formula, space group, functional, remark, formation enthalpy [eV/atom]
AgLiCdO₂, C2/m, DFT-LDA, doubtful: it includes the strain energy of another functional's geometry, -1.07
La2CaSnO6, R-3, DFT-LDA, -, -3.18